DFT results

formula	space group	case	theory	remark	result
N-decorated V_O near the interface between the (001) face of monoclinic HfO2 and amorphous SiO2	-	5.9 Å from interface 1, on the monoclinic HfO2 side	HSE06	one site in one model; this method missed its lab check	isotropic N-14 hyperfine coupling constant of the atom with the largest spin density, charge state +4 35.1 MHz
adsorbed AlH(CH3)2 splitting into adsorbed AlH(CH3) and adsorbed CH3 on the Al-terminated (110) facet of Al3Ta, precovered with 8.6 CH3O nm⁻²	-	surface cell area 1.4 nm²	rev-vdW-DF2	this method missed its lab check on clean surfaces' barriers; the surface itself rearranges; the layer rearranges into a higher form than its reference, and a lower one may exist; an adsorbed state may be short-lived; the layer has a lower arrangement that the search missed; only an estimate, as no saddle converged	activation barrier relative to the adsorbed reactant 1.11 eV
AlMo3	No. 223	Na at the Mo position (Na_Mo)	PBEsol on r2SCAN geometries	not checked against measurements	Na impurity formation energy, referenced to bulk Na and bulk Mo 3.92 eV
amorphous In-Ga-Zn oxide (In:Ga:Zn = 3:2:1)	-	In atom (neighbours O at 2.13, 2.14, 2.19 and 2.23 Å; H at 1.83 Å; nearest metal Ga at 2.96 Å; 1.83 Å from the defect) at an O vacancy holding one H (charge -1; as H on metal; the missing O was bonded to 2 In and 1 Ga; nearest metals Ga at 1.7 Å, In at 1.8 Å, In at 2.2 Å, Ga at 3.1 Å and Ga at 3.4 Å)	r²SCAN	not checked against measurements; a learned potential made the glass; it may ionize in a larger cell; metals trap two of the electrons, and in HSE06 such forms are almost never as stable as charge +1; without the cell's charged background, about 0.2 eV higher per unit of positive charge; with the core hole its sign may differ	In 1s XPS binding energy shift (initial-state approximation) referenced to the mean of all In sites in the defect-free film 0.30 eV; In 1s binding energy shift in the initial-state approximation, relative to the same atom without the defect 0.21 eV
α-Al2O3	R-3c	Hf on Al's site next to Hf on Al's site, charge -1, spin 1/2, about Ci symmetry, nucleus: Al with 6 O at 1.85 to 1.99 Å, 3.57 Å from the atom with the most spin, mean of 2 alike	HSE06	the isotropic part lacks core polarization	aluminum-27 A-tensor principal value closest to zero 8.54 MHz; principal ²⁷Al hyperfine coupling of second-largest magnitude 8.56 MHz; largest-magnitude principal value of the ²⁷Al hyperfine tensor 10.3 MHz
cubic Y2O3	Ia-3	Co on Y's site, on the Y site with 6 O neighbours at a mean 2.28 Å, net spin 3 μB at charge -1 and 2 μB at charge -2, in a metastable form at charge -1	HISS	such values missed their lab check	E_rel (q = -1, from the q = -2 geometry) 1.56 eV; E_rel (q = -2, from the q = -1 geometry) 1.59 eV
h-BN	-	Be–vacancy complex (Be_B–V_N), at the measured lattice, charge +2, atom: Be with 3 N at 1.56 to 1.89 Å, part of the defect	PBEsol ΔSCF on r2SCAN geometries	such values missed their lab check, which had only other elements	Be 1s core-level shift with respect to Be_B in the -1 charge state 5.00 eV
cubic rocksalt (B1) AlN with indium and yttrium substituting 4.17% and 4.17% of the cations, respectively	-	unstressed, disorder represented by a single Al44In2Y2N48 quasirandom cell	r2SCAN+rVV10	this method missed its lab check	total energy relative to the wurtzite structure 366.2 meV per formula unit
aqueous peroxyacetic-acid/HF oxidation of the Si-Ge bond in Si(GeH3)2(OH)-GeH3 (a SiGe cluster model)	-	+3 explicit H2O, [preassociated etchant] = 1 M, stepwise oxidation	PBE0-D3(BJ)/SMD//B3LYP-D4	this method missed its lab check; the change with temperature is unreliable; ωB97M-V's barriers for Ge and SiGe are far above those from measured etch rates	log10(k_Eyring/s⁻¹) per bond at 80 °C with 1 mol/L pre-associated etchant 0.0
4H-SiC	-	Mg–P complex (Mg_Si–P_C), on the quasi-cubic site of C and the quasi-cubic site of Si, net spin 3 μB at charge +2 and 2 μB at charge +1	HISS	the spin is unsure; this method missed its lab check	ε(2+/+) − E_v 0.30 eV; E_c − ε(2+/+) 3.38 eV
β-Ga2O3	No. 12	S–vacancy complex (S_O–V_O), 3-fold Ga-coordinated O site (mean distance 1.91 Å) and 3-fold Ga-coordinated O site (mean distance 1.91 Å), total magnetic moment 0 μB for q = +2 and 1 μB for q = +1, metastable configuration for q = +2	HISS	one charge is never the lowest (negative U); one vibration describes it poorly; the host also self-traps holes; from an extrapolated curve; such barriers missed their lab check, and real ones can be far lower	Marcus-theory energy barrier to hole capture, initial charge +1 0.83 eV
amorphous SiO2 with 4.1 OH/nm²	-	band of the Ru-C stretch of CH bonded to two C and Ru (the higher in wavenumber of 2 such; 2 modes per cell) at the reacting site before the step O-H* + O-Ru(EtCp)* → (O)2Ru* + EtCpH (earlier: Ru(EtCp)(dmpd) binds at O-H and loses dmpd as Hdmpd; dmpd = 2,4-dimethylpentadienyl), cell area 1.5 nm²	rev-vdW-DF2	not checked against measurements; one small patch, and a learned potential made the glass; less sure, as it couples to atoms that were held	out-of-plane IR intensity per cell 3.1 km/mol
monoclinic ZrO2	P21/c	Tc on Zr's site, net spin 3 μB at charge 0 and 2 μB at charge -1	r²SCAN	such barriers missed their lab check, and real ones can be far lower	activation barrier for capture of an electron at charge 0, Marcus model 0.00 eV
rhombohedral Sb2Te3	R-3m	Pd on Sb's site	DD-RSH-CAM	an unsure finite-size correction; spin-orbit coupling matters here, and is left out; less sure for a partly filled d or f shell; a charge may not be stable; a lower state may be missing; this method missed its lab check	ε(-/2-) − E_v 0.14 eV; E_c − ε(-/2-) 0.14 eV; ε(2-/3-) − E_v 0.19 eV; E_c − ε(2-/3-) 0.09 eV
monoclinic HfO2	No. 14	C–Sr complex (C_O–Sr_Hf), charge -1, spin 1/2, on the O site with 3 Hf at a mean 2.08 Å, about C1 symmetry, nucleus: Hf with 7 O at 2.05 to 2.21 Å, 3.04 Å from the atom with the most spin	r2SCAN on HSE06 geometries	-	N↑ − N↓ in the atom's Voronoi cell 0.009 electrons
ZrSiO4	I41/amd	P on Si's site next to P on Si's site, charge 0	r²SCAN	-	mean QTAIM charge q(O) of 2 atoms 1.5 Å from the centre of the defect -1.45 e; net atomic charge from Bader analysis for one O atom 2.0 Å from the center of the defect -1.19 e; net atomic charge from Bader analysis for one O atom 2.3 Å from the center of the defect -1.49 e; net atomic charge from Bader analysis for one Zr atom 2.6 Å from the center of the defect 2.72 e; net atomic charge from Bader analysis for one O atom 2.6 Å from the center of the defect -1.47 e; mean QTAIM charge q(O) of 2 atoms 2.8 Å from the centre of the defect -1.49 e